| formula | symmetry | functional | v_drift (electrons, F = 100 kV/cm, T = 600 K) [10⁷ cm/s] |
|---|---|---|---|
| InAlP2 | P-4m2 | ensemble Monte Carlo (on r2SCAN's valleys corrected by HSE06) | 0.77 |